Simulation summary

a-InGaZnO4 (cooling rate 270 K/ps), O atom (bonded to 3 In at 2.04 to 2.15 Å), undefected host, quenched structure no. 8 by LAK on r²SCAN geometries (remark: such values missed their lab check; a learned potential made the glass) -> NQCC C_Q for ¹⁷O 3.81 MHz